Calculations on Ag2 Ge1 Sb1 Te4 (P2/m) with r2SCAN+rVV10 yield an interband ε2 (0.5 eV) of 4.8, an interband ε2 (0.75 eV) of 6.9, an interband ε2 (1 eV) of 15, an interband ε2 (1.25 eV) of 22, an interband ε2 (1.5 eV) of 29 and an interband ε2 (2 eV) of 37.
Calculations on Cu5 Y1 Zn7 (Imm2) with DFT (r2SCAN) yield a formation energy of -0.21 eV per atom.
With r2SCAN+rVV10, we obtain for As2 K2 Na1 Sc1 (Ibam) an energy above hull of 0.0 meV/atom, a cohesive energy of 3.15 eV/atom and a density of 2.83 g/cm³.
Calculations on Ga1 Pd1 Pu1 (P6₃/mmc) with DFT (r2SCAN) yield a sizes of spin moments (with spin-orbit coupling, Pu) of 4.71 μB.